Calculated properties

At the r2SCAN-D4//ωB97X-D3(BJ) level, gaseous PdCpH (name: (cyclopentadienyl)hydridopalladium) (remark: not checked against measurements; lacks the spin-orbit correction) shows an anion VDE of 2.02 eV.
According to r2SCAN-D4//ωB97X-D3(BJ), gaseous TaCl2(OH) (name: dichloro(hydroxo)tantalum) (remark: not checked against measurements) has a vertical detachment energy (VDE) of the structurally rearranged anion of 1.24 eV.
At the ωB97M-V//ωB97X-D3(BJ) level, gaseous Ni(CO)2(NCMe) (name: (acetonitrile)dicarbonylnickel) (remark: not checked against measurements) shows an anion VDE of 0.57 eV.
At the B2GP-PLYP-D3(BJ)//ωB97X-D3(BJ) level, gaseous MnCp(CO)(PH3) (name: carbonyl(cyclopentadienyl)(phosphine)manganese) (remark: not checked against measurements; spin-contaminated) shows an anion VDE of 1.17 eV.
At the ωB97M-V//ωB97X-D3(BJ) level, gaseous TeMe(NHtBu) (name: (tert-butylamido)(methyl)tellurium) (remark: not checked against measurements; spin-contaminated) shows an anion VDE of 1.37 eV.
At the CCSD(T)//ωB97X-D3(BJ) level, gaseous BCl3(PMe3) (name: trichloro(trimethylphosphine)boron) (remark: not checked against measurements; the ion is at best metastable) shows a VDE (anion optimizes to a loose complex of fragments) of 1.92 eV.
According to ωB97M-V//ωB97X-D3(BJ), gaseous TiCl3(dmae) (name: trichloro(2-dimethylaminoethoxo)titanium) (remark: not checked against measurements; far from the other functionals) has an anion VDE of 2.83 eV.
At the r2SCAN-D4//ωB97X-D3(BJ) level, gaseous CoCp(CO)(py) (name: carbonyl(cyclopentadienyl)(pyridine)cobalt) (remark: not checked against measurements) shows an anion VDE of 1.11 eV.